Q: What does rev-vdW-DF2 give for orthorhombic Cs₂PtCl₂Br₂ (Pmm2) (-3% equibiaxial strain in (001), other strain components zero)?
A: The calculated band gap is 1.54 eV.

Task: estimate the DD-RSH-CAM+SOC result for orthorhombic Fr₄Au₄Se₃S (Imm2) (under 3 GPa pressure).
Answer: calculated band gap 3.00 eV

Q: What does HSE give for orthorhombic strontium orthogermanate (Fddd)?
A: The calculated band gap is 5.24 eV.

Task: estimate the DD-RSH-CAM result for CsMgBeBr5 (P1) (on the lattice of CsMgBeCl5).
Answer: calculated band gap 7.36 eV

Q: What does HSE give for tetragonal Ru₂Al₃ (I4/mmm) ((110) in-plane biaxial strain of -1.5%)?
A: The calculated band gap is 0.00 eV.

Task: estimate the HSE12s result for NbNiSn (F-43m) (at 4.5 GPa).
Answer: calculated band gap 0.00 eV

Task: estimate the N12-SX result for monoclinic Sb₄S₅ (P2₁) (under 3 GPa pressure).
Answer: calculated band gap 1.53 eV

Task: estimate the HSE result for rhombohedral NiZrO₃ (R3̄) ((101̄0) in-plane biaxial strain of +1%) (remark: doubtful: the k-points may have missed a band edge, or a crossing of bands).
Answer: calculated band gap 4.76 eV

Task: estimate the WC result for Ti2PtN (R-3m) (on the lattice of Ti2RhN).
Answer: calculated band gap 0.00 eV

Q: What does HSE06+D3(BJ) give for SnPtS4 (P3m1) (2 + 2 superlattice)?
A: The calculated band gap is 1.36 eV.

Task: estimate the GGA-PBEsol result for orthorhombic Na₂AlI₃ (Immm) (remark: doubtful: it relaxed to a cell whose proportions differ from the given one's by over 8%).
Answer: calculated band gap 1.54 eV

Q: What does HSE12s give for C (Fd-3m) (-2.4% uniaxial strain along [111])?
A: The calculated band gap is 5.35 eV.
In experiments on unstrained C (diamond, Fd-3m), the band gap is 5.4 eV (300 K).

Task: estimate the WC result for monoclinic hafnium zirconate (P2₁/m).
Answer: calculated band gap 4.42 eV

Task: estimate the HSE result for GeSi2 (P3m1) (+1.2% uniaxial strain along [0001]).
Answer: calculated band gap 1.10 eV

Task: estimate the GGA-PBEsol result for tetragonal ZrRuCoP₂ (I4̄m2).
Answer: calculated band gap 0.00 eV

Q: What does vdW-DF3-opt2 give for trigonal SrLaPt₂P₂ (P3̄m1)?
A: The calculated band gap is 0.00 eV.